According to rev-vdW-DF2 + harmonic transition-state theory, outward diffusion of N at the Ru(0001) surface (the most weakly bound atom of an adsorbed layer of 10.5 N atoms/nm² (6 per cell), with the others left on the surface, from its most stable site 2.15 to 4.3 Å deep to that up to 2.15 Å deep) (remark: not checked against measurements) has a rate constant at 200 °C expressed as log₁₀(k/s⁻¹) of 0.5, a rate constant at 300 °C expressed as log₁₀(k/s⁻¹) of 2.7 and a rate constant at 400 °C expressed as log₁₀(k/s⁻¹) of 4.2. At the transition-state theory on r2SCAN+rVV10 level, the reaction Si-O + H2 → Si-H + H-O of one molecule with one Si-O bond in amorphous HfSiO4 (at one 1.65 Å bond picked as typical, with the attacked Si bonded to 4 O, and the leaving O to 1 Si and 2 Hf at angles of 95° and 127° to the bond) (remark: not checked against measurements; a learned potential made the glass; other bonds change too; the search is unsure in glasses with a metal; a higher saddle may lie on the way; no tunnelling or back reaction) shows a log10 of the reaction rate constant k in s⁻¹ at 400 °C, starting from the molecular precursor state beside the bond of -8.9, a lg r at 400 °C (reaction frequency r per bond in s⁻¹, gas uptake equilibrated at 1 bar) of -13.4, a log10 of the reaction rate constant k in s⁻¹ at 900 °C, starting from the molecular precursor state beside the bond of -0.5 and a lg r at 900 °C (reaction frequency r per bond in s⁻¹, gas uptake equilibrated at 1 bar) of -4.9. According to BEEF-vdW + harmonic transition-state theory on rescaled rev-vdW-DF2 geometries and vibrations, near-surface diffusion of H away from the bulk in Al/Rh-terminated RhAl(110) (absorbed H (up to 2.15 Å deep) to adsorbed, each in its lowest-energy site, 1.3 atoms/nm², over-barrier hopping only) (remark: not checked against measurements) has a rate constant at 200 °C expressed as log₁₀(k/s⁻¹) of 13.0, a rate constant at 300 °C expressed as log₁₀(k/s⁻¹) of 13.1 and a rate constant at 400 °C expressed as log₁₀(k/s⁻¹) of 13.1. According to transition-state theory on r2SCAN-D4//PBE0-D3(BJ) with Lindemann falloff, the gas-phase reaction SiH3OH → SiHOH + H2 (remark: the same calculation in ωB97M-V missed its lab check on main-group rates) has a log10 k (s⁻¹) at 300 °C in 100 Pa N₂ of -9.7. According to transition-state theory on r2SCAN+rVV10, the reaction Si-CH3 + HBr → Si-Br + CH4 of one molecule with one Si-CH3 bond in hydrogenated amorphous silicon carbonitride (SiCN:H) with 39% H (modelled as Si36N22C28H54) (at one 1.86 Å bond picked as typical, with the attacked Si bonded to 2 N and 2 C, and the leaving C to 3 H and 1 Si at angles of 110°, 111° and 112° to the bond) (remark: not checked against measurements; the glass is a bond-switching model; may be several orders of magnitude too high; no tunnelling or back reaction) has a log10 of the reaction rate constant k in s⁻¹ at 25 °C, starting from the molecular precursor state beside the bond of -9.9 and a lg r at 25 °C (reaction frequency r per bond in s⁻¹, gas uptake equilibrated at 1 bar) of -13.2. At the r2SCAN+rVV10 + harmonic transition-state theory on rescaled rev-vdW-DF2 geometries and vibrations level, near-surface diffusion of N away from the bulk in Al/Sc-terminated Al₃Sc(111) (1.1 N atoms/nm², from the lowest-energy site at a depth of 2.15–4.3 Å to the lowest-energy site within 2.15 Å below the surface) (remark: not checked against measurements) shows a rate constant at 200 °C expressed as log₁₀(k/s⁻¹) of 0.5, a rate constant at 300 °C expressed as log₁₀(k/s⁻¹) of 2.7 and a rate constant at 400 °C expressed as log₁₀(k/s⁻¹) of 4.2. At the RPBE + harmonic transition-state theory on rescaled rev-vdW-DF2 geometries and vibrations level, near-surface diffusion of N away from the bulk in Al/Ir-terminated IrAl(110) (2.0 N atoms/nm², from the lowest-energy site at a depth of 2.15–4.3 Å to the lowest-energy site within 2.15 Å below the surface) (remark: not checked against measurements; a whole plane shifted sideways, so it may depend on the slab's size) shows a rate constant at 200 °C expressed as log₁₀(k/s⁻¹) of 9.5, a rate constant at 300 °C expressed as log₁₀(k/s⁻¹) of 10.2 and a rate constant at 400 °C expressed as log₁₀(k/s⁻¹) of 10.6. At the transition-state theory on r2SCAN+rVV10 level, the reaction Zr-O + NH3 → Zr-NH2 + H-O of one molecule with one Zr-O bond in a-ZrO₂ (attack on Zr bonded to 7 O, cleaving one typical 2.02 Å bond to O that links 3 Zr, at 107° and 145° to that bond) (remark: not checked against measurements; a learned potential made the glass; other bonds change too; may be several orders of magnitude too high; the search is unsure in glasses with a metal; includes the molecule's move from another atom, where it may react more easily; rough, as the saddle's unstable mode wasn't resolved; the attacked bond doesn't fully break; no tunnelling or back reaction) shows a log10 of the reaction rate constant k in s⁻¹ at 25 °C, starting from the molecular precursor state beside the bond of -3.1. According to RPBE + harmonic transition-state theory on rescaled rev-vdW-DF2 geometries and vibrations, N diffusion into the Si-terminated C54-TiSi₂(111) surface (axes a < b < c, the most weakly bound atom of an adsorbed layer of 4.4 N atoms/nm² (3 per cell), with the others left on the surface, from its most stable site on the surface to that up to 2.15 Å deep) (remark: not checked against measurements; the clean surface is partly reconstructed) has a rate constant at 200 °C expressed as log₁₀(k/s⁻¹) of -2.8, a rate constant at 300 °C expressed as log₁₀(k/s⁻¹) of -0.1 and a rate constant at 400 °C expressed as log₁₀(k/s⁻¹) of 1.9. According to transition-state theory on ωB97M(2)//PBE0-D3(BJ) with Lindemann falloff, the gas-phase reaction SiF2(CH3)2 → SiF2CH2 + CH4 (remark: the same calculation in ωB97M-V missed its lab check on main-group rates) has a log10 k (s⁻¹) at 300 °C in 100 Pa N₂ of -22.2. At the transition-state theory on r2SCAN+rVV10 level, the reaction Hf-O + H2 → Hf-H + H-O of one molecule with one Hf-O bond in amorphous HfO2 (at one 1.91 Å bond picked for a low product, with the attacked Hf bonded to 6 O, and the leaving O to 2 Hf at an angle of 140° to the bond) (remark: not checked against measurements; a learned potential made the glass; other bonds change too; may be several orders of magnitude too high; the search is unsure in glasses with a metal; includes the molecule's move from another atom, where it may react more easily; the attacked bond doesn't fully break; no tunnelling or back reaction) shows a log10 of the reaction rate constant k in s⁻¹ at 25 °C, starting from the molecular precursor state beside the bond of -0.5. At the transition-state theory on r2SCAN+rVV10 level, the reaction Si-H + H2O → Si-OH + H2 of one molecule with one Si-H bond in amorphous H₁₂Si₁₀₈ (a-Si:H, 10 at.% H) (at one 1.49 Å bond picked as typical, with the attacked Si bonded to H at 1.49, H at 1.49, Si at 2.30 and Si at 2.30 Å, and the leaving H to 1 Si) (remark: not checked against measurements; a learned potential made the glass; may be several orders of magnitude too high; no tunnelling or back reaction) shows a log10 of the reaction rate constant k in s⁻¹ at 25 °C, starting from the molecular precursor state beside the bond of -5.6. According to rev-vdW-DF2 + harmonic transition-state theory, diffusion of subsurface H toward the Al-terminated Al₃Ti(110) surface (absorbed H (up to 2.15 Å deep) to adsorbed, each in its lowest-energy site, 1.4 atoms/nm², over-barrier hopping only) (remark: not checked against measurements) has a rate constant at 200 °C expressed as log₁₀(k/s⁻¹) of 10.1, a rate constant at 300 °C expressed as log₁₀(k/s⁻¹) of 10.6 and a rate constant at 400 °C expressed as log₁₀(k/s⁻¹) of 11.0. At the transition-state theory on r2SCAN-D4//PBE0-D3(BJ) with Lindemann falloff level, the gas-phase reaction Ti(N(CH3)2)3Cp → Ti(CH3NCH2)(N(CH3)2)Cp + HN(CH3)2 (remark: the same calculation in ωB97M-V missed its lab check on main-group rates; the saddle lies below the separated products) shows a log10 k (s⁻¹) at 300 °C in 100 Pa N₂ of 2.0. At the transition-state theory on PBE0-D3(BJ) with Lindemann falloff level, the gas-phase reaction Al(CH3CH2CH2CH2)(CH3)2 → AlH(CH3)2 + CH3CH2CHCH2 (remark: the same calculation in ωB97M-V missed its lab check on main-group rates; the saddle lies below the separated products) shows a log10 k (s⁻¹) at 300 °C in 100 Pa N₂ of 2.5. According to transition-state theory on r2SCAN+rVV10, the reaction Si-O + H2O → Si-OH + H-O of one molecule with one Si-O bond in phosphorus-doped oxide (PSG) with 1 P per 8 Si (Si₃₂P₄O₇₄ cell) (one bond selected for low E_TS, r = 1.63 Å, CN(attacked Si) = 4 O, CN(leaving O) = 2 Si, θ(Si–O–Si) = 126°) (remark: not checked against measurements; the glass is a bond-switching model; may be several orders of magnitude too high; no tunnelling or back reaction) has a log10 of the reaction rate constant k in s⁻¹ at 25 °C, starting from the molecular precursor state beside the bond of -0.2 and a lg r at 25 °C (reaction frequency r per bond in s⁻¹, gas uptake equilibrated at 1 bar) of -0.4. According to transition-state theory on PBE0-D3(BJ) with Lindemann falloff, the gas-phase reaction AlH2(CH3) → AlH + CH4 (remark: the same calculation in ωB97M-V missed its lab check on main-group rates) has a log10 k (s⁻¹) at 300 °C in 100 Pa N₂ of -13.6. According to transition-state theory on r2SCAN+rVV10, the reaction Si-O + H2O → Si-OH + H-O of one molecule with one Si-O bond in a-Y₂Si₂O₇ (one site selected for a low-lying product, d(Si–O) = 1.7 Å, attacked Si with 4 O neighbors, leaving O with 2 Si and 1 Y, ∠ at O = 128° and 139° from this bond) (remark: not checked against measurements; a learned potential made the glass; other bonds change too; the search is unsure in glasses with a metal; the highest of 3 saddles; the H passes by way of another atom; includes the molecule's move from another atom, where it may react more easily; rough, as the saddle's unstable mode wasn't resolved; no tunnelling or back reaction) has a log10 of the reaction rate constant k in s⁻¹ at 400 °C, starting from the molecular precursor state beside the bond of 1.4 and a log10 of the reaction rate constant k in s⁻¹ at 900 °C, starting from the molecular precursor state beside the bond of 6.0. At the transition-state theory on r2SCAN+rVV10 level, the reaction Al-O + NH3 → Al-NH2 + H-O of one molecule with one Al-O bond in amorphous Al2O3 (at one 1.83 Å bond picked for a low transition state, with the attacked Al bonded to 5 O, and the leaving O to 3 Al at angles of 118° and 148° to the bond) (remark: not checked against measurements; a learned potential made the glass; other bonds change too; the search is unsure in glasses with a metal; no tunnelling or back reaction) shows a log10 of the reaction rate constant k in s⁻¹ at 400 °C, starting from the molecular precursor state beside the bond of 7.7 and a log10 of the reaction rate constant k in s⁻¹ at 900 °C, starting from the molecular precursor state beside the bond of 10.1. At the transition-state theory on r2SCAN+rVV10 level, the reaction Si-N + H2 → Si-H + H-N of one molecule with one Si-N bond in a-Si₃N₄ (attack on Si bonded to 4 N, cleaving one typical 1.74 Å bond to N that links 3 Si, at 93° and 145° to that bond) (remark: not checked against measurements; a learned potential made the glass; other bonds change too; may be several orders of magnitude too high; the attacked bond doesn't fully break; no tunnelling or back reaction) shows a log10 of the reaction rate constant k in s⁻¹ at 25 °C, starting from the molecular precursor state beside the bond of -5.5 and a lg r at 25 °C (reaction frequency r per bond in s⁻¹, gas uptake equilibrated at 1 bar) of -35.8. According to RPBE + harmonic transition-state theory on rescaled rev-vdW-DF2 geometries and vibrations, inward diffusion of H at the W(110) surface (the most weakly bound atom of an adsorbed layer of 15.8 H atoms/nm² (9 per cell), with the others left on the surface, from its most stable site on the surface to that up to 2.15 Å deep, no tunneling) (remark: not checked against measurements; rough, as the saddle is mainly a motion of other atoms; the saddle leads to a state with another adatom moved) has a rate constant at 200 °C expressed as log₁₀(k/s⁻¹) of -0.2, a rate constant at 300 °C expressed as log₁₀(k/s⁻¹) of 2.2 and a rate constant at 400 °C expressed as log₁₀(k/s⁻¹) of 3.8. According to transition-state theory on r2SCAN+rVV10, the reaction Ti-O + H2 → Ti-H + H-O of one molecule with one Ti-O bond in a-TiO₂ (attack on Ti bonded to 6 O, cleaving one typical 1.92 Å bond to O that links 3 Ti, at 97° and 155° to that bond) (remark: not checked against measurements; a learned potential made the glass; other bonds change too; the search is unsure in glasses with a metal; reducing the cations instead may be far more favourable; the attacked bond doesn't fully break; no tunnelling or back reaction) has a log10 of the reaction rate constant k in s⁻¹ at 400 °C, starting from the molecular precursor state beside the bond of 2.1, a lg r at 400 °C (reaction frequency r per bond in s⁻¹, gas uptake equilibrated at 1 bar) of -10.2, a log10 of the reaction rate constant k in s⁻¹ at 900 °C, starting from the molecular precursor state beside the bond of 6.6 and a lg r at 900 °C (reaction frequency r per bond in s⁻¹, gas uptake equilibrated at 1 bar) of -3.1. According to transition-state theory on r2SCAN+rVV10, the reaction Si-CH3 + H2O → Si-OH + CH4 of one molecule with one Si-CH3 bond in carbon-doped oxide (SiCOH) with two CH3 for every three Si (amorphous Si₂₇C₁₈O₄₅H₅₄ model) (one bond selected for low E_TS, r = 1.83 Å, θ(Si–C–X) = 111°/111°/111°, nearest neighbors of attacked Si: 3 O and 1 C, of leaving C: 3 H and 1 Si) (remark: not checked against measurements; the glass is a bond-switching model; may be several orders of magnitude too high; no tunnelling or back reaction) has a log10 of the reaction rate constant k in s⁻¹ at 25 °C, starting from the molecular precursor state beside the bond of -19.8 and a lg r at 25 °C (reaction frequency r per bond in s⁻¹, gas uptake equilibrated at 1 bar) of -21.0. According to transition-state theory on CCSD(T)//PBE0-D3(BJ) with Lindemann falloff, the gas-phase reaction SiF3CH3 → CH3F + SiF2 (remark: the same calculation in ωB97M-V missed its lab check on main-group rates) has a log10 k (s⁻¹) at 300 °C in 100 Pa N₂ of -33.5. At the transition-state theory on r2SCAN-D4//PBE0-D3(BJ) with Lindemann falloff level, the gas-phase reaction Si(CH3)3(N(C(CH3)(NCH(CH3)2))(CH(CH3)2)) → CH3CH(CH3)NC(CH3)NC(CH3)CH3 + SiH(CH3)3 (remark: the same calculation in ωB97M-V missed its lab check on main-group rates) shows a log10 k (s⁻¹) at 300 °C in 100 Pa N₂ of -6.1. At the transition-state theory on ωB97M-V//PBE0-D3(BJ) with Lindemann falloff level, the gas-phase reaction cyclo[C(CH2CH3)CH2CH2CH2CH2CH] → cyclo[C(CH2CH3)CHCH2CH2CHCH] + H2 (remark: this method missed its lab check on main-group rates) shows a log10 k (s⁻¹) at 300 °C in 100 Pa N₂ of -11.1. According to RPBE + harmonic transition-state theory on rescaled rev-vdW-DF2 geometries and vibrations, C diffusion toward the bulk at the Si-terminated CoSi₂(111) surface (2.0 C atoms/nm², from the lowest-energy site within 2.58 Å below the surface to the lowest-energy site at a depth of 2.58–5.16 Å) (remark: not checked against measurements; the thin clean slab is slightly more stable with its upper planes slid; the saddle leads to a state with a displaced host atom) has a rate constant at 200 °C expressed as log₁₀(k/s⁻¹) of -2.8, a rate constant at 300 °C expressed as log₁₀(k/s⁻¹) of 0.0 and a rate constant at 400 °C expressed as log₁₀(k/s⁻¹) of 1.9. According to BEEF-vdW + harmonic transition-state theory on rescaled rev-vdW-DF2 geometries and vibrations, inward diffusion of H at the Rh(111) surface (the most weakly bound atom of an adsorbed layer of 14.2 H atoms/nm² (8 per cell), with the others left on the surface, from its most stable site up to 2.15 Å deep to that 2.15 to 4.3 Å deep, no tunneling) (remark: not checked against measurements) has a rate constant at 200 °C expressed as log₁₀(k/s⁻¹) of 7.2, a rate constant at 300 °C expressed as log₁₀(k/s⁻¹) of 8.2 and a rate constant at 400 °C expressed as log₁₀(k/s⁻¹) of 8.9. According to transition-state theory on r2SCAN+rVV10, the reaction Si-N + NH3 → Si-NH2 + H-N of one molecule with one Si-N bond in hydrogenated amorphous silicon carbonitride (SiCN:H) with 21% H (modelled as Si46N32C26H28) (at one 1.73 Å bond picked as typical, with the attacked Si bonded to 1 H, 2 N and 1 C, and the leaving N to 3 Si at angles of 123° and 126° to the bond) (remark: not checked against measurements; the glass is a bond-switching model; other bonds change too; this glass's gap and easiest reactions may be those of defects; includes the molecule's move from another atom, where it may react more easily; the attacked bond doesn't fully break; no tunnelling or back reaction) has a log10 of the reaction rate constant k in s⁻¹ at 400 °C, starting from the molecular precursor state beside the bond of 6.6 and a log10 of the reaction rate constant k in s⁻¹ at 900 °C, starting from the molecular precursor state beside the bond of 9.5. At the transition-state theory on PBE0-D3(BJ) with Lindemann falloff level, the gas-phase reaction Al(CH3O)I2 → AlHI2 + HCHO (remark: the same calculation in ωB97M-V missed its lab check on main-group rates; the saddle lies below the separated products) shows a log10 k (s⁻¹) at 300 °C in 100 Pa N₂ of -3.9. According to transition-state theory on ωB97M-V//PBE0-D3(BJ) with Lindemann falloff, the gas-phase reaction BH2OH → BHO + H2 (remark: this method missed its lab check on main-group rates) has a log10 k (s⁻¹) at 300 °C in 100 Pa N₂ of -9.7. According to r2SCAN+rVV10 + harmonic transition-state theory on rescaled rev-vdW-DF2 geometries and vibrations, C penetration into Ir(111) (1.7 C atoms/nm², from the lowest-energy site within 2.15 Å below the surface to the lowest-energy site at a depth of 2.15–4.3 Å) has a rate constant at 200 °C expressed as log₁₀(k/s⁻¹) of -20.2, a rate constant at 300 °C expressed as log₁₀(k/s⁻¹) of -14.4 and a rate constant at 400 °C expressed as log₁₀(k/s⁻¹) of -10.4.